| Compound | Space group | Method | Remark | Formation energy [eV per atom] |
|---|---|---|---|---|
| praseodymium silver antimonide PrAg3Sb2 | No. 164 | SevenNet-0 (machine-learned potential) | - | -0.38 |
| holmium iron boride HoFe3B2 | No. 191 | DFT (PBEsol) | - | -0.42 |
| cubic LuCu$_6$Se$_8$ | Fm$\bar{3}$m | BLYP | doubtful: it includes the strain energy of another functional's geometry | -0.32 |
| tetragonal Bi$_3$Se$_3$O$_2$ | I4/mmm | rev-vdW-DF2 | - | -0.77 |
| tetragonal TaW$_6$Mo | P4/mmm | rev-vdW-DF2 | doubtful: it includes the strain energy of another functional's geometry | -0.06 |
| trigonal Sn$_3$P$_2$Se$_6$ | P$\bar{3}$ | LAK | doubtful: it includes the strain energy of another functional's geometry | -0.15 |
| Mg5ZnSSe5 | R3 | vdW-DF3-opt2 | doubtful: it includes the strain energy of another functional's geometry | -1.22 |
| monoclinic NiTi$_2$Ge$_2$ | C2/m | SevenNet-l3i5 (machine-learned potential) | - | -0.67 |
| Y2ScGaN4 | C2 | DFT-LDA | doubtful: it includes the strain energy of another functional's geometry | -1.80 |
| tetragonal Nb$_4$MoGa | P4/mcc | DFT-LDA | doubtful: it includes the strain energy of another functional's geometry | 0.12 |
| Cu2CrS4 | I-42m | TM | doubtful: it includes the strain energy of another functional's geometry | -0.37 |
| YAgSn2S4 | P2/m | DFT (PBEsol) | - | -0.84 |